anatase-type SnO$_2$ (I4$_1$/amd), P$_{\mathrm{O}}$, substituted fraction x = 1/20 by vdW-DF-cx → M$_{tot}$ per cell 1 μB, largest single-site spin moment (m$_{max}$) 0.793 μB